Calculated properties

| crystal | case | theory | remark | oxygen-17 quadrupolar coupling C_Q [MHz] |
|---|---|---|---|---|
| amorphous InGaZnO4 of low density (5.24 g/cm³) | O atom (bonded to 1 In, 2 Ga and 1 Zn; 2.53 Å from the defect) at an O vacancy (charge 0; the missing O was bonded to 1 In, 1 Ga and 2 Zn; nearest metals Ga at 1.5 Å, In at 1.9 Å, Zn at 2.4 Å, Zn at 2.5 Å and Zn at 3.6 Å) | LAK on r2SCAN geometries | such values missed their lab check; a learned potential made the glass | -3.30 |